Calculated properties

CSi₃ [P3m1], -0.5% uniaxial strain along [0001]
functional: GFN1-xTB (tight binding)
remark: without LO-TO splitting
highest-frequency Γ mode without LO–TO splitting: 638 1/cm